At the r2SCAN+rVV10 level, monoclinic KBr₃ (potassium tribromide) (#15) shows a ΔEf of -1.01 eV per atom.
According to r2SCAN, CaCo2Ge2 (I4/mmm) has a ΔEf of -0.40 eV per atom.
According to r2SCAN, trigonal lithium magnesium palladium germanide (Li₃MgPd₂Ge₂) (#156) has a ΔEf of -0.44 eV per atom.
At the r2SCAN level, tetragonal potassium beryllium titanium oxide (K₂BeTiO₄) (#82) shows a ΔEf of -2.69 eV per atom.
According to r2SCAN, trigonal Li-Cu-Al compound LiCuAl (#156) has a ΔEf of -0.22 eV per atom.
At the optB86b-vdW level, rhombohedral bismuth magnesium telluride (Bi₂MgTe₄) (#166) shows a ΔEf of -0.40 eV per atom.
At the r2SCAN level, rhombohedral rubidium scandium selenide (RbScSe₂) (#166) shows a ΔEf of -1.85 eV per atom.
According to PBEsol, hexagonal technetium phosphide (TcP) (#187) has a ΔEf of -0.57 eV per atom.
At the r2SCAN level, hexagonal V-Os-Rh compound VOs₃Rh₂ (#189) shows a ΔEf of -0.16 eV per atom.
At the r2SCAN+rVV10 level, NH4AgCl4 (P-4) shows a ΔEf of -0.57 eV per atom.
According to r2SCAN, Na3TbCl6 (R3) has a ΔEf of -2.32 eV per atom.
At the r2SCAN level, PtGeP (P213) shows a ΔEf of -0.44 eV per atom.